Task: estimate the r²SCAN on HSE06 geometries result for a complex of a substitutional S impurity at the P site and a Ga monovacancy in cubic GaP (charge 0, spin 1, about C3v symmetry, nucleus: P with 3 Ga at 2.34 to 2.36 Å, with the most spin, mean of 3 alike) (remark: the isotropic part lacks core polarization).
Answer: ³¹P isotropic hyperfine interaction a_iso 255 MHz and ³¹P anisotropic hyperfine coupling constant b (A∥ = a + 2b) 70.5 MHz